Q: What does MS-PBEl give for Mo6VTa9 (Cm, #8) (distant pair) (remark: doubtful: it includes the strain energy of another functional's geometry)?
A: The binding energy E_b of the defect pair (negative for attraction) is -0.074 eV.

Task: estimate the DFT-PBEsol result for Cd5BeS3Te3 (Cm).
Answer: heat of formation -0.5 eV per atom

Task: estimate the HSE12s result for a (11-20) slab of AuAgCa2As2 (P-6m2, #187) (film thickness 6.6 Å) (remark: doubtful: this k-mesh is coarse for a metal).
Answer: ionization potential 4.7 eV

Task: estimate the DFT-HSE06 result for a substitutional antimony impurity at the platinum site (site 1 of 2) in D024 Pt3Ti (P63/mmc, #194) (1 out of 24).
Answer: substitution energy 2.2 eV

Task: estimate the DFT-HSE06 result for Pb4GeTe5 (I4, #79).
Answer: V/N 33 A^3/atom

As measured, Nb3Se4 (P63/m) has a = 10.012, c = 3.471 Å (Nb3Te4 type).
Q: What does DFT-r2SCAN give for Nb3Se4 (P63/m)?
A: The a is 10.13 Å and the lattice constant c is 3.473 Å.

Q: What does DFT-HSE06 give for a substitutional arsenic impurity at the aluminum site (site 1 of 2) in D022 titanium trialuminide (1 out of 27) (remark: doubtful: it includes the strain energy of another functional's geometry)?
A: The substitution energy is -0.4 eV.

Task: estimate the DFT-HSE06 result for Y6GeTe3Se2 (C2/m, #12) (remark: doubtful: it includes the strain energy of another functional's geometry).
Answer: heat of formation -1.7 eV per atom

Task: estimate the r²SCAN+SOC result for a (1 0 0) slab of Zn2Rh2Mg (P4/mbm, #127) (film thickness 10.3 Å).
Answer: surface energy 1.7 J m-2

Q: What does DFT-r2SCAN give for NbY4N5 (I4, #79)?
A: The a is 7.523 Å, the lattice constant c is 4.825 Å, the calculated density is 6.306 g/cm³, the mean distance to the closest neighbouring atom is 2.271 Å and the minimum atomic pair distance r_min is 2.107 Å.

Q: What does DFT-PBEsol give for a neutral palladium vacancy (next to 6 La and 3 Pd) in Pd4La3 (P21/m, #11) (28-atom host supercell, La-rich regime)?
A: The E_form is 0.2 eV.

Q: What does DFT-r2SCAN give for Zn6Ca2Si3 (P31m, #157)?
A: The a is 7.455 Å and the lattice constant c is 4.107 Å.